DFT results

Cr2As in P4/nmm, (001) surface, 12.4 Å film / TASK / calculated energy gap 0.00 eV
ZrAu2Al in Fm-3m / r²SCAN / length of lattice vector a 6.611 Å / crystallographic density Dx 11.78 g/cm^3 / mean nearest-neighbour distance 2.862 Å / shortest interatomic distance d_min 2.862 Å
Ni6Co4CuAl in Imm2 / EAM (force field) / V/N 11.4 Å³ per atom
CuO in P4_2/mmc / GGA-PBEsol / calculated energy gap 0.00 eV